Crystal; Space group; System; Functional; Remark; Result
BaCu2SiSe4; I222; [100] axis strained by +1.6%, remaining dimensions unchanged; r²SCAN; -; "strain energy 1.637 meV atom⁻¹; uniaxial stress (tension positive) 1.422 GPa"
Bi2TeO6; Cmce; under biaxial strain of -2% in the (100) plane; r²SCAN; doubtful; strain energy 8.869 meV atom⁻¹
wurtzite CdS; P6_3mc; under biaxial strain of -1% in the (10-10) plane; Stillinger-Weber (force field); -; "strain energy 2.106 meV atom⁻¹; mean in-plane stress σ∥ (positive = tensile) -1.370 GPa"
IrAlO4; I41md; +2% uniaxial strain along [110], other dimensions held; MACE-MPA-0 (machine-learned potential); -; "strain energy 2.920 meV atom⁻¹; uniaxial stress (tension positive) 4.580 GPa"
MgPd5Al4; P4/mmm; under biaxial strain of -2% in the (100) plane; GGA-PBEsol; doubtful; strain energy 4.908 meV atom⁻¹
LaY3Hf4O14; R-3m; -1.5% biaxial (0001) strain at constant perpendicular cell length; PET-MAD-S 1.6+D3(BJ) (machine-learned potential); -; "strain energy 8.448 meV atom⁻¹; mean in-plane stress σ∥ (positive = tensile) -7.085 GPa"
Ag2CuAl4; R3m; -3% biaxial strain in the (0001) plane; GGA-PBEsol; doubtful; strain energy 16.07 meV atom⁻¹
HgZn3SSe3; Cm; under biaxial strain of -1.2% in the (001) plane; PET-OMat-S (machine-learned potential); -; "strain energy 1.767 meV atom⁻¹; mean in-plane stress σ∥ (positive = tensile) -0.978 GPa"
InGaAs2; P3m1; +2.4% biaxial (10-10) strain at constant perpendicular cell length; GFN1-xTB (tight binding); -; "strain energy 11.76 meV atom⁻¹; mean in-plane stress σ∥ (positive = tensile) 2.938 GPa"
TiCoSi; Pnma; -2.4% biaxial strain in the (001) plane; SevenNet-l3i5 (machine-learned potential); -; "strain energy 11.14 meV atom⁻¹; mean in-plane stress σ∥ (positive = tensile) -5.844 GPa"
CdHg4Se3STe; C222_1; +2% biaxial (010) strain at constant perpendicular cell length; HSEsol; -; "strain energy 8.038 meV atom⁻¹; mean in-plane stress σ∥ (positive = tensile) 2.147 GPa"
alpha-TeVO4; P21/c; +0.5% biaxial strain in the (100) plane; PET-OMat-S+D3(BJ) (machine-learned potential); -; "strain energy 0.336 meV atom⁻¹; mean in-plane stress σ∥ (positive = tensile) 0.865 GPa"
Cu3PSe4; Pmn2_1; under biaxial strain of -1% in the (001) plane; PET-OMat-S (machine-learned potential); -; "strain energy 1.742 meV atom⁻¹; mean in-plane stress σ∥ (positive = tensile) -1.294 GPa"
Cd7ZnSeTe7; R3m; under biaxial strain of -2% in the (0001) plane; GGA-PBEsol; -; "strain energy 6.423 meV atom⁻¹; mean in-plane stress σ∥ (positive = tensile) -1.555 GPa"
Fe3Pd2Ni; Imma; under biaxial strain of -0.8% in the (001) plane; PET-OMat-S (machine-learned potential); -; "strain energy 1.087 meV atom⁻¹; mean in-plane stress σ∥ (positive = tensile) -1.727 GPa"
MgCd4S3Te2; R3m; uniaxial strain ε = -1.5% along [0001]; GGA-PBEsol; -; "strain energy 1.287 meV atom⁻¹; uniaxial stress (tension positive) -0.890 GPa"
In2Ga5PSb6; R3m; +3.6% uniaxial strain along [0001]; r²SCAN; -; "strain energy 11.20 meV atom⁻¹; uniaxial stress (tension positive) 3.428 GPa"
KMnF3; I4/mcm; [001] axis strained by +3%, remaining dimensions unchanged; PET-OMat-S+D3(BJ) (machine-learned potential); not the ground state; "strain energy 4.564 meV atom⁻¹; uniaxial stress (tension positive) 3.077 GPa"
Cu8Ga; I4/mmm; [001] axis strained by +2%, remaining dimensions unchanged; PET-OMat-S (machine-learned potential); -; "strain energy 2.410 meV atom⁻¹; uniaxial stress (tension positive) 3.128 GPa"
Mg2SeS; P-4m2; uniaxial strain ε = -3% along [100]; SevenNet-l3i5 (machine-learned potential); -; "strain energy 3.618 meV atom⁻¹; uniaxial stress (tension positive) -1.559 GPa"
NiAs-type AlAs; P63/mmc; -1% biaxial strain in the (0001) plane; GFN1-xTB (tight binding); doubtful: it relaxed to a cell whose proportions differ from the given one's by over 8%; "strain energy 1.868 meV atom⁻¹; mean in-plane stress σ∥ (positive = tensile) -1.539 GPa"
In2Ga3As3Sb2; R3m; -0.75% uniaxial strain along [0001]; optPBE-vdW; -; "strain energy 0.457 meV atom⁻¹; uniaxial stress (tension positive) -0.636 GPa"
TaNb3As2P2; Cm; under biaxial strain of +2.25% in the (001) plane; PET-OMat-S+D3(BJ) (machine-learned potential); -; "strain energy 14.53 meV atom⁻¹; mean in-plane stress σ∥ (positive = tensile) 6.111 GPa"
rhombohedral InSe; -; uniaxial strain ε = +1% along [1-100]; r2SCAN+D3(BJ); -; "strain energy 0.532 meV atom⁻¹; uniaxial stress (tension positive) 0.604 GPa"
Fe3Al2; Fdd2; under biaxial strain of -1.6% in the (010) plane; PET-OMat-S (machine-learned potential); -; "strain energy 5.948 meV atom⁻¹; mean in-plane stress σ∥ (positive = tensile) -4.806 GPa"
LaAlS3; R-3c; uniaxial strain ε = +3% along [1-100]; GGA-PBEsol; -; "strain energy 4.460 meV atom⁻¹; uniaxial stress (tension positive) 2.414 GPa"
UO3; P2_12_12_1; [100], [010] shear strain component = +1.8%; PET-OMat-S (machine-learned potential); -; "strain energy 1.336 meV atom⁻¹; τ 1.719 GPa"
UCoAl; P-62m; +1.5% biaxial strain in the (0001) plane; PET-OMat-S (machine-learned potential); -; "strain energy 2.936 meV atom⁻¹; mean in-plane stress σ∥ (positive = tensile) 1.828 GPa"
BaSrRu2O6; Imm2; +0.75% uniaxial strain along [001]; PET-OMat-S (machine-learned potential); -; "strain energy 0.448 meV atom⁻¹; uniaxial stress (tension positive) 1.471 GPa"
Sc5HfN6; C2/m; [100] axis strained by -1.5%, remaining dimensions unchanged; PET-OMAD-S (machine-learned potential); -; "strain energy 3.368 meV atom⁻¹; uniaxial stress (tension positive) -6.573 GPa"
IrRuZnGa; F-43m; under biaxial strain of -1% in the (110) plane; CHGNet 0.3.0 (machine-learned potential); -; "strain energy 1.637 meV atom⁻¹; mean in-plane stress σ∥ (positive = tensile) -1.927 GPa"
Ti3Nb3Ge4; Amm2; under biaxial strain of +1% in the (001) plane; SevenNet-l3i5 (machine-learned potential); -; "strain energy 2.335 meV atom⁻¹; mean in-plane stress σ∥ (positive = tensile) 2.205 GPa"